{"compound": "Rh2CoSn intermetallic", "space_group": "I4/mmm", "system": "double counting: fixed, kelvin: 600", "method": "PBEsol+DMFT at 600 K with a fixed double counting", "magnetic ions' share of the states at the poorer edge of the gap by DMFT, taken as 0 if there is no gap or a wide band sets it [%]": 0.0, "mean lasting moment of the Co atoms by DMFT [μB]": 1.9}
{"compound": "Ba2GaNbO6 (barium gallium niobium oxide)", "space_group": "Fm-3m", "method": "r2SCAN", "volume [Å³ per atom]": 13}
{"compound": "Cu2CrOsO6", "space_group": "R3", "method": "r2SCAN", "remark": "the magnetic order is undecided", "largest atomic moment [μB]": 2.26, "magnetisation [T]": 0.23, "size of the spin polarisation at Fermi level [%]": 99, "lead of parallel spins over the best other order [meV per magnetic atom]": -18.7}
{"compound": "B2ClLaO4", "space_group": "C2", "method": "PBEsol", "density [g/cm³]": 4.06}